MoC (space group P-6m2), osmium at the molybdenum position, element-rich limits at μ_i = μ_i(pure element) or where a vacancy formation energy reaches zero, other compounds neglected | optB86b-vdW on r2SCAN geometries (remark: not checked against measurements) | solution energy of Os under Mo-rich conditions, relative to bulk Os: 0.85 eV | solution energy of Os under C-rich conditions, relative to bulk Os: 0.40 eV
Mo3Si (space group Pm-3n), copper at the silicon position, element-rich limits at μ_i = μ_i(pure element) or where a vacancy formation energy reaches zero, other compounds neglected | RPBE on r2SCAN geometries (remark: not checked against measurements) | solution energy of Cu under Mo-rich conditions, relative to bulk Cu: 0.20 eV | solution energy of Cu under Si-rich conditions, relative to bulk Cu: 1.43 eV
ZrN (space group Fm-3m), magnesium at the zirconium position, element-rich limits at μ_i = μ_i(pure element) or where a vacancy formation energy reaches zero, other compounds neglected | PBEsol on r2SCAN geometries (remark: not checked against measurements) | solution energy of Mg under Zr-rich conditions, relative to bulk Mg: 1.12 eV | solution energy of Mg under N-rich conditions, relative to bulk Mg: -1.86 eV
Ta (space group P42/mnm), carbon at an interstitial site, minimum-energy position, 7 Ta around C, diamond as the C source | r2SCAN (remark: this method missed its lab check on heats of solution) | solution energy without ZPE correction: -0.87 eV